zirconium trialuminide [I4/mmm] (0.2 at.% excess Zr, D023 structure) was studied in r²SCAN + transition-state theory with r²SCAN vibrations (remark: this method missed its lab check on diffusion in compounds; may not be converged with the cell's size; a lower path may exist), where its activation energy for net-transport (non-tracer) diffusion of Zr along the c axis at 300 °C equals 3.46 eV, its lg D of Zr parallel to c at 100 °C, mass-transport diffusivity rather than tracer diffusivity, D in cm² s⁻¹ equals -49.9, its lg D of Zr parallel to c at 300 °C, mass-transport diffusivity rather than tracer diffusivity, D in cm² s⁻¹ equals -33.6, its lg D of Zr parallel to c at 400 °C, mass-transport diffusivity rather than tracer diffusivity, D in cm² s⁻¹ equals -29.1, its D0,c(Zr), net-transport diffusivity, not tracer equals 0.0006 cm²/s and its activation volume for net-transport (non-tracer) diffusion of Zr along the c axis equals 1.01 atomic volumes. the gas-phase dissociative electron attachment e⁻ + SeOBr → SeO + Br⁻ was studied in ωB97M-V//ωB97X-D3(BJ) (remark: not checked against measurements), where its thermochemical threshold at 0 K equals -1.53 eV. O-site N in amorphous Ga-Zn mixed oxide ([Ga]:[Zn] = 2:1) (at an O site originally bonded to Ga at 1.94 Å, Zn at 1.97 Å, Zn at 1.98 Å, Ga at 2.13 Å) was studied in r²SCAN (remark: a learned potential made the glass; not checked against measurements, and a related check on crystals missed; the RPA puts such levels lower in energy; one site in one model), where its E_CBM - E(1+/1-) equals 1.62 eV. Interstitial Mg in wurtzite AlN [P63mc] (charge +2, no free-carrier scattering, averaged over directions) was studied in r²SCAN + T-matrix and Boltzmann transport (remark: this method missed its lab check on dopants that give free carriers; the defect's scattering is probably a little low), where its lattice heat conductivity for 1 × 10¹⁷ defects per cubic centimetre at room temperature equals 344 W/mK, its κL at room temperature with 1 × 10¹⁸ defects/cm³ equals 339 W/mK, its lattice thermal conductivity (LTC) with 1 × 10^19 defects/cm^3 at room temperature equals 302 W/mK, its κph (T = 300 K, N_def = 1 × 10²⁰ cm⁻³) equals 185 W/mK and its lattice thermal conductivity at room temperature for a defect concentration of 1 × 10²¹ cm⁻³ equals 76.6 W/mK. AbC AcB-stacked antiparallel bilayer HfS2 (under a vertical pressure of 4 GPa, sites lettered from the bottom, anions in capitals) was studied in optB86b-vdW (remark: not checked against measurements), where its vacuum-aligned VBM (upper-side vacuum) equals -6.420 eV and its conduction band minimum relative to the top vacuum level equals -5.301 eV. An In atom (bonded to 6 O; 3.52 Å from the defect) at an O vacancy (charge 0; the missing O was bonded to 3 In; nearest metals In at 1.9 Å, In at 2.0 Å, In at 2.3 Å, In at 3.5 Å and In at 3.8 Å) in non-crystalline In–Ga–Zn oxide with [In]:[Ga]:[Zn] = 10:1:1 was studied in r²SCAN (remark: not checked against measurements; a learned potential made the glass; it may ionize in a larger cell; with the core hole its sign may differ), where its In 1s binding energy shift in the initial-state approximation, relative to the In mean in the pristine film equals -0.52 eV and its In 1s BE shift (initial state only, same atom, defective minus pristine) equals 0.05 eV. a regular silicon–oxygen bond near the interface of amorphous SiO2 deposited on amorphous InGaZnO4 (model 2) (2.1 Å into the amorphous SiO2 from interface 1, total charge 0, reaction: Si-O + H2O → Si-OH + H-O) was studied in r²SCAN (remark: one path at one site in one model; may include a change elsewhere in the stack; not checked against measurements), where its initial-state energy relative to the isolated neutral site and gas-phase H2O equals -0.20 eV, its ΔETS vs. neutral site + H2O(g) equals 1.48 eV and its final-state energy relative to the isolated neutral site and gas-phase H2O equals 0.35 eV. Within GGA-PBEsol, a pseudomorphic Pt film on Pd(110) (remark: the same calculation in r2SCAN+rVV10 missed its lab check on wetting; the program warned about an electronic state) is found to have a monolayer binding energy per adatom, relative to atoms in vacuum, for the first ML (> 0 if bound) of 6.21 eV. the gas-phase reaction ZnH(NHtBu) → ZnH + NHtBu was studied in a collision-limit estimate on ωB97M-V//PBE0-D3(BJ) (remark: not checked against measurements), where its log10 of the upper-bound first-order rate constant (s⁻¹) in the high-pressure limit at 200 °C equals -18.2, its log10 of the upper-bound first-order rate constant (s⁻¹) in the high-pressure limit at 300 °C equals -11.9 and its log10 of the upper-bound first-order rate constant (s⁻¹) in the high-pressure limit at 400 °C equals -7.5. the gas-phase ion-pair formation e⁻ + B(iPr)Cl2 → B(iPr)Cl⁺ + Cl⁻ + e⁻ was studied in ωB97M-V//ωB97X-D3(BJ) (remark: not checked against measurements), where its thermochemical threshold at 0 K equals 8.05 eV. LuNi2Si2 [I4/mmm] ((101) top surface, current along [010], single crystal with fully diffuse surfaces) was studied in r²SCAN + a Boltzmann size-effect model (remark: not checked against measurements; its bulk resistivity comes from a calculation that missed its lab check), where its resistivity of a 5 nm wide square wire at 295 K equals 47.7 μΩ·cm, its resistivity of a 10 nm wide square wire at 295 K equals 33.8 μΩ·cm and its resistivity of a 20 nm wide square wire at 295 K equals 26.9 μΩ·cm. A C atom (in C2H6N; bonded to 3 H and N; one of 2 alike) of the adsorbed product of the step SiMe3(NMe2) → SiMe3* + NMe2* on clean Si(100)-p(2×2) with buckled dimers (coverage 0.85 per nm²) was studied in r²SCAN on r²SCAN+rVV10 geometries (remark: the product may have lower forms), where its Q_Bader of C (ground state) equals 0.37 e, its Bader charge on C in the core-hole state, including the charge of the hole equals -0.76 e, its change in adsorbate Bader electron population from the ground state to the core-hole state (overestimates electron transfer) equals 0.13 and its peak-to-peak variation of the initial-state carbon 1s shift among like atoms equals 0.13 eV. An O atom (bonded to 2 In, 1 Ga and 1 Zn; 2.83 Å from the defect) at interstitial H (charge -1; as a hydroxyl; nearest metals Ga at 2.4 Å, In at 2.4 Å, In at 2.7 Å, Ga at 2.9 Å and In at 2.9 Å) in amorphous In-Ga-Zn oxide (In:Ga:Zn = 5:1:3) was studied in r²SCAN (remark: such values missed their lab check; a learned potential made the glass; the structure isn't a minimum in HSE06; metals trap two of the electrons, and in HSE06 such forms are almost never as stable as charge +1; includes a lasting rearrangement of the glass), where its electric quadrupole coupling constant C_Q of the O-17 nucleus equals 4.09 MHz and its electric-field-gradient (EFG) asymmetry η equals 0.20. Within r²SCAN, an O atom (bonded to 2 In and 2 Zn; 3.01 Å from the defect) at an O vacancy holding two H (charge 0; as two H on metals; the missing O was bonded to 1 In and 3 Zn; nearest metals Zn at 2.1 Å, Zn at 2.1 Å, Zn at 2.3 Å, In at 2.3 Å and Zn at 3.2 Å) in indium zinc oxide (amorphous, 1 In per 3 Zn) (remark: such values missed their lab check; a learned potential made the glass) is found to have an electric quadrupole coupling constant C_Q of the O-17 nucleus of 3.62 MHz and an electric-field-gradient (EFG) asymmetry η of 0.35. Within HSE06 on r²SCAN geometries, a Zn atom (bonded to 4 O; 3.30 Å from the defect) at an O vacancy holding one H (charge -1; as H on metal; the missing O was bonded to 2 Ga and 1 Zn; nearest metals Ga at 1.7 Å, Zn at 1.8 Å, Ga at 2.5 Å, Zn at 3.1 Å and Zn at 3.3 Å) in amorphous Ga-Zn oxide (Ga:Zn = 1:5) (remark: such values missed their lab check; a learned potential made the glass; metals trap two of the electrons, and in HSE06 such forms are almost never as stable as charge +1) is found to have a C_Q(⁶⁷Zn) of -10.1 MHz. An O atom (neighbours Zn at 1.92 Å (which has 4 O), In at 2.03 Å (4 O), In at 2.09 Å (6 O); 3.18 Å from the defect) at an O vacancy (charge +1; the missing O was bonded to 1 In and 2 Zn; nearest metals Zn at 1.6 Å, In at 2.0 Å, Zn at 2.5 Å, Zn at 3.3 Å and Zn at 3.4 Å) in non-crystalline In–Ga–Zn oxide with [In]:[Ga]:[Zn] = 2:1:3 was studied in LAK on r²SCAN geometries (remark: not checked against measurements; a learned potential made the glass; the structure isn't a minimum in HSE06; it may ionize in a larger cell; this form is never the stable one in HSE06), where its ¹⁷O isotropic hfcc equals -54.1 MHz, its smallest-magnitude principal value of the ¹⁷O hyperfine tensor equals -40.9 MHz, its principal value of A(¹⁷O) with the second-largest magnitude equals -41.0 MHz and its ¹⁷O hyperfine principal value (largest in magnitude) equals -80.4 MHz. Within LAK on r²SCAN geometries, an O atom (bonded to 3 In and 1 Zn; 3.38 Å from the defect) at an O vacancy holding two H (charge +2; as one H on metal and a hydroxyl; the missing O was bonded to 1 In and 3 Zn; nearest metals Zn at 1.8 Å, In at 2.0 Å, Zn at 2.4 Å, Zn at 2.4 Å and In at 3.6 Å) in non-crystalline In–Ga–Zn oxide with [In]:[Ga]:[Zn] = 5:1:6 (remark: such values missed their lab check; a learned potential made the glass; includes a lasting rearrangement of the glass) is found to have an electric quadrupole coupling constant C_Q of the O-17 nucleus of 2.50 MHz. A tin substitutional on titanium (Sn_Ti) in anatase titanium dioxide [I41/amd] was studied in DD-RSH-CAM (remark: a charge may not be stable), where its E(1+/0) - E_VBM equals 1.33 eV and its E_CBM - E(1+/0) equals 3.33 eV. Within r²SCAN+rVV10, Pt adatom on a free-standing 1H-WSe2 monolayer with a nearest-neighbour Se divacancy in the top layer (where it lands from above) is found to have a Bader charge on the Pt atom of -0.57 e, a Hirshfeld spin population of Pt, N↑ − N↓ of 0.00 μB, a M_tot of 0 μB and a r_min(Pt–W) of 2.57 Å. Within TASK, interstitial C near the interface of SiO2 on the polar faces of 4H-SiC (4.2 Å into the 4H-SiC from interface 1, the Si face, (0001), of 4H-SiC against SiO2, bonded to 1 C + 2 Si at charge +2, bonded to 1 C + 3 Si at charge -2) (remark: one site in one model; a lower state of another sort isn't counted; its depth differs with its charge; the same calculation in HSE06 missed its lab check) is found to have a 0/-1 trap level above the valence band edge of 4H-SiC of 2.16 eV. Within r²SCAN+rVV10, a lone Ru atom on unsupported monolayer 1H-MoS2 with one S vacancy on the upper face, under 4% in-plane biaxial tension (remark: not checked against measurements; from below, a trap on the path costs more to leave) is found to have an activation energy for passing through the sheet from above, starting from the landing site of 2.41 eV and an activation energy for passing through the sheet from below, starting from the landing site of 0.67 eV. Within GGA-PBEsol, off-center Cl_Zr in Al3Zr4 [P6/mmm] (the 2d Zr site) (remark: not checked against measurements) is found to have a relative formation energy of Cl (most stable site = 0) under extreme Zr-rich conditions, at which a native defect forms at no energy cost of 2.34 eV, a relative formation energy of Cl (most stable site = 0) under extreme Al-rich conditions, at which a native defect forms at no energy cost of 0.58 eV and a relative formation energy of Cl (most stable site = 0) at chemical potentials midway between the two limits of 0.95 eV. Within RPBE on r²SCAN geometries, Rh on Ti's site in TiSi2 [Fddd] (remark: not checked against measurements) is found to have a solution energy of Rh relative to bulk Rh and bulk Ti of 0.55 eV. Mo(PF3)6 bound to the silicon-terminated (10-11) face of hexagonal-phase MoSi2 was studied in r²SCAN+rVV10//rev-vdW-DF2 (remark: the same calculation in rev-vdW-DF2 missed its lab check), where its Ead (negative = bound) equals -0.62 eV and its E_f (vs. Mo(s), HF(g), PH3(g), H2(g)) equals -13.36 eV.